First-principles data

According to r2SCAN+U, MnAl2TiO6 in R3, rhombohedral has a mean Mn spin magnetic moment including the spin polarization it induces of 5 μ_B.